Co3Ni4Cu (No. 99) | PET-OMat-S (machine-learned potential) | lowest zone-center optical phonon frequency (negative if imaginary): 82.17 cm^-1
Rh2Sb (No. 225) | vdW-DF-cx | c44: 41.83 GPa | ν_VRH: 0.372 | longitudinal sound speed in the polycrystalline material: 4.756 km/s | aggregate shear-wave velocity V_S: 2.146 km/s | Debye temperature Θ_D from the average sound velocity: 273.4 K
Sc2In2AlN5 (No. 160) | MACE-MPA-0 (machine-learned potential) | Voigt–Reuss–Hill shear modulus: 110.1 GPa | Hill-averaged Young's modulus: 276.0 GPa | c11: 352.0 GPa | c12: 128.8 GPa | c13: 86.31 GPa | c33: 374.5 GPa
MgPbO2 (No. 129), +1.6% uniaxial strain parallel to [001] | LAK | V/N: 19.2 A^3/atom
MgCd2CuO4 (No. 156) | GGA-PBE | calculated bandgap energy: 0.00 eV
L10 NiFe (P4/mmm), +1.6% uniaxial strain along [001] | GGA-PBEsol | lowest zone-center optical phonon frequency (negative if imaginary): 205.3 cm^-1
SnSi4C3Ge2 (No. 160), at p = 8 GPa | LAK | mean density of states in a window of roughly ±0.2 eV centred on E_F: 0.141 states/eV per atom
HfC (P63/mmc) | GGA-PBE | mean density of states in a window of roughly ±0.2 eV centred on E_F: 0.086 states/eV per atom | total energy with respect to the NaCl-type structure: 270.1 meV/atom | Voigt–Reuss–Hill shear modulus: 72.08 GPa | Hill-averaged Young's modulus: 191.9 GPa [experiment: HfC (Fm-3m): shear modulus = 179 GPa (ceramic, 298 K, self-bonded sintered compact), Young's modulus = 424.4 GPa (ceramic, 298 K, sample density 11.94 g/cm3)]
CoSnSb2 (R3m) | GGA-PBEsol | mean density of states in a window of roughly ±0.2 eV centred on E_F: 0.846 states/eV per atom | average electron speed at the Fermi level: 4.035 10⁵ m/s
SnPbO2 (P4mm), -1.5% biaxial strain in the (001) plane | GGA-PBE | calculated smallest direct gap: 1.748 eV
Mn3PdN (No. 115) | r²SCAN (remark: doubtful: it includes the strain energy of another functional's geometry) | formation energy per atom: -0.56 eV per atom
MgZn3O4 (No. 8), -0.5% uniaxial strain parallel to [001] | SevenNet-l3i5 (machine-learned potential) | V/N: 12.4 A^3/atom